DFT results

| formula | case | theory | remark | result |
|---|---|---|---|---|
| interstitially incorporated Na in amorphous La₂O₃ | EF = (E_VBM + E_CBM)/2 | DFT (r2SCAN) | not checked against measurements; a learned potential made the glass | lowest-energy charge state 1 e |
| Si-Si bond-breaking attack of HF₂⁻(aq) on the SiH(SiH₃)₂-SiH₃ cluster model of silicon | microsolvated by 3 extra waters, 1 mol/L etchant, associative route | ωB97M-V/SMD//B3LYP-D4 | this method missed its lab check; the change with temperature is unreliable | ΔG‡ at 80 °C (maximum rise in G from the reactants or any prior minimum) 116.7 kJ/mol; lg(k/s⁻¹) per bond from Eyring theory at 80 °C and c(etchant) = 1 mol/L -4.4 |